First-principles data

A (110)-oriented film of ZrC (approximately 8 Å thick, with Nb on the outermost Zr sites) was studied in r2SCAN+SOC, where its density of states within about 0.2 eV of the Fermi level equals 0.381 states/eV per atom.
The (100) surface of Y3Au2 (P4/mbm) (12.1 Å film) was studied in r2SCAN meta-GGA, where its density of states within about 0.2 eV of the Fermi level equals 1.080 states/eV per atom.
A (001)-oriented film of Cr (approximately 10 Å thick, with Mn on the outermost Cr sites) was studied in DFT (PBE) (remark: doubtful), where its density of states within about 0.2 eV of the Fermi level equals 0.608 states/eV per atom, its spin polarisation near the Fermi level equals 2.06 % and its largest spin moment on one atom equals 3.161 μB.
L12 HfAl3 (Pm-3m, #221) was studied in DFT (PBE), where its density of states within about 0.2 eV of the Fermi level equals 0.445 states/eV per atom.
A (100) slab of tetragonal ThGaSi (I-4m2, #119) (thickness t = 8.3 Å) was studied in r2SCAN+D3(BJ)-ATM, where its density of states within about 0.2 eV of the Fermi level equals 0.569 states/eV per atom.
Within DFT (PBE), a (0001) slab of hexagonal Pt2Si3 (P6_3/mmc, #194) (thickness t = 12.1 Å) is found to have a density of states within about 0.2 eV of the Fermi level of 0.305 states/eV per atom.
A (0001) film of Ga13C2 (about 12 Å thick, with Sn for the outermost Ga) was studied in revPBE, where its density of states within about 0.2 eV of the Fermi level equals 0.468 states/eV per atom.
Within DFT (PBE), monoclinic PdNiSi2 (P2_1, #4) is found to have a density of states within about 0.2 eV of the Fermi level of 0.312 states/eV per atom.
Within r2SCAN meta-GGA, orthorhombic WMn2B4 (Immm, #71) is found to have a density of states within about 0.2 eV of the Fermi level of 0.291 states/eV per atom, a spin polarisation near the Fermi level of -28.77 % and a largest spin moment on one atom of 2.108 μB.
Within DFT-LDA, a (100) slab of orthorhombic CoNi2Si6 (Immm, #71) (thickness t = 5.6 Å) (remark: doubtful) is found to have a density of states within about 0.2 eV of the Fermi level of 0.493 states/eV per atom.
A (001) slab of monoclinic BaNi2As2 (C2/m, #12) (thickness t = 7.8 Å) was studied in DFT (PBE), where its density of states within about 0.2 eV of the Fermi level equals 0.592 states/eV per atom.
Within DFT (PBEsol), a (001) slab of CrB-type NiB (thickness t = 6.0 Å) is found to have a density of states within about 0.2 eV of the Fermi level of 0.362 states/eV per atom.
Within DFT (PBEsol), a (100) slab of orthorhombic Ni4GeSi (Pmn2_1, #31) (thickness t = 3.7 Å) is found to have a density of states within about 0.2 eV of the Fermi level of 0.956 states/eV per atom.
The (001) surface of Ta2NbC3 (Immm) (4.7 Å film) was studied in DFT (PBEsol), where its density of states within about 0.2 eV of the Fermi level equals 0.664 states/eV per atom.
A (111) slab of L12 Pd3Fe (thickness t = 6.6 Å) was studied in r2SCAN meta-GGA, where its density of states within about 0.2 eV of the Fermi level equals 0.706 states/eV per atom, its spin polarisation near the Fermi level equals -40.68 % and its largest spin moment on one atom equals 3.507 μB.
Within PBE+D3(BJ), a 2D sheet of rhombohedral TiSn2Se6 (R-3, #148) (1 monolayer) is found to have a density of states within about 0.2 eV of the Fermi level of 0.324 states/eV per atom.
A (100) slab of tetragonal Zn3Ge (I4/mmm, #139) (thickness t = 8.1 Å) was studied in DFT (PBEsol) (remark: doubtful), where its density of states within about 0.2 eV of the Fermi level equals 0.373 states/eV per atom.
A (111) slab of beta-Co (thickness t = 6.0 Å) was studied in WC, where its density of states within about 0.2 eV of the Fermi level equals 1.281 states/eV per atom, its spin polarisation near the Fermi level equals -76.94 % and its largest spin moment on one atom equals 1.729 μB.
Within DFT-LDA, a (100) slab of tetragonal LaFe2Si2 (I4/mmm, #139) (thickness t = 4.1 Å) (remark: doubtful) is found to have a density of states within about 0.2 eV of the Fermi level of 1.376 states/eV per atom.
The (100) surface of Fe2GaAs (P21) (9.1 Å film) was studied in DFT (PBE) (remark: doubtful), where its density of states within about 0.2 eV of the Fermi level equals 1.427 states/eV per atom.
Within PBE+D3(BJ), a 2D sheet of monoclinic AlVSe2Te2 (Pm, #6) (thickness of 2 layers) is found to have a density of states within about 0.2 eV of the Fermi level of 0.480 states/eV per atom and a largest spin moment on one atom of 0.972 μB.
Within rSCAN, a 2D sheet of trigonal HfSbCl (P3m1, #156) (thickness of 3 layers) is found to have a density of states within about 0.2 eV of the Fermi level of 0.532 states/eV per atom.
Within PBE+D3(BJ), a (001) slab of tetragonal InGaBi2 (P-4m2, #115) (thickness t = 9.6 Å) (remark: doubtful) is found to have a density of states within about 0.2 eV of the Fermi level of 0.320 states/eV per atom.
Within DFT (PBE), a (100) slab of MnP-type NiSi (Pnma, #62) (thickness t = 10.2 Å) is found to have a density of states within about 0.2 eV of the Fermi level of 0.417 states/eV per atom.
Within WC, a (0001)-oriented film of Sb (slab thickness of about 7 Å) (remark: doubtful) is found to have a density of states within about 0.2 eV of the Fermi level of 0.081 states/eV per atom.
A (010) slab of orthorhombic Hf3ZrCN (Amm2, #38) (thickness t = 7.5 Å) was studied in r2SCAN meta-GGA, where its density of states within about 0.2 eV of the Fermi level equals 0.725 states/eV per atom.
TiN was studied in DFT (PBE), where its density of states within about 0.2 eV of the Fermi level equals 0.407 states/eV per atom and its mean Fermi velocity equals 7.254 10⁵ m/s.
A (100) slab of tetragonal CaBe2Ge2 (P4/nmm, #129) (thickness t = 6.1 Å) was studied in DFT-LDA (remark: doubtful: the k-mesh, or the interpolation on it, may be too coarse), where its density of states within about 0.2 eV of the Fermi level equals 0.476 states/eV per atom.
The (111) surface of AuCu3-type YSn3 (Pm-3m) (13.4 Å film) was studied in WC (remark: doubtful), where its density of states within about 0.2 eV of the Fermi level equals 0.583 states/eV per atom.
LiPd2Sn (Fm-3m) was studied in RPBE, where its density of states within about 0.2 eV of the Fermi level equals 0.397 states/eV per atom and its mean Fermi velocity equals 8.800 10⁵ m/s.
Within PBEsol+D3(BJ), a (0001) slab of hcp Cd (thickness t = 15.9 Å) (remark: doubtful) is found to have a density of states within about 0.2 eV of the Fermi level of 0.275 states/eV per atom.
A (10-10) slab of alpha-Ta2C (P-3m1, #164) (thickness t = 8.0 Å) was studied in DFT (PBEsol), where its density of states within about 0.2 eV of the Fermi level equals 0.843 states/eV per atom.